Compound, Space group, Theory, Result, lab value
tantalum rhodium antimonide Ta4Rh5Sb5, I-4, hybrid DFT (HSE06), computed band gap 1.58 eV, -
BeH(BH4), I2_12_12_1, hybrid DFT (HSE06), computed band gap 6.89 eV, -
Li11Ga3, P2/m, DFT (PBE), density 2.05 g/cm³; energy above competing phases 7 meV/atom; cohesive energy 2.02 eV/atom; states at Fermi level 0.35 per eV per atom, -
BaGa2GeS6, P1, hybrid DFT (HSE06), computed band gap 3.76 eV, "BaGa2GeS6 (trigonal, R3): band gap = 3.26 eV"